At the DFT-PBEsol level, RbAuSeO2 [#15] shows an enthalpy of formation of -0.66 eV per atom. At the rVV10 level, MgLu3O [Pmmm] (remark: doubtful: it includes the strain energy of another functional's geometry) shows an enthalpy of formation of -1.13 eV per atom. According to DFT-HSE06, WTi3N4 [P3m1] has an enthalpy of formation of -1.06 eV per atom. At the DFT-HSE06 level, HfZr4VN6 (hafnium zirconium vanadium nitride) [#156] (remark: not the ground state; doubtful: it includes the strain energy of another functional's geometry) shows an enthalpy of formation of -1.66 eV per atom. At the r2SCAN+rVV10 level, V4Rh [C2/m] shows an enthalpy of formation of -0.25 eV per atom. According to DFT-r2SCAN, BaAuCd3 [I4mm] has an enthalpy of formation of -0.43 eV per atom. According to DFT-HSE06, YSc2In3TeS5 [#8] has an enthalpy of formation of -1.44 eV per atom. According to vdW-DF-cx, Ba2MgSb2 (barium magnesium antimonide) [#164] has an enthalpy of formation of -0.76 eV per atom. At the DFT (LDA) level, RbZnI3 (rubidium zinc iodide) [#36] (remark: doubtful: it relaxed to a cell whose proportions differ from the given one's by over 8%) shows an enthalpy of formation of -1.29 eV per atom. At the rev-vdW-DF2 level, AsOCl [#129] shows an enthalpy of formation of -0.96 eV per atom. At the DFT-r2SCAN level, SrAgAuGe2 [I-4m2] shows an enthalpy of formation of -0.45 eV per atom. According to DFT (LDA), intermetallic ZrPd2Cu [#139] has an enthalpy of formation of -0.63 eV per atom.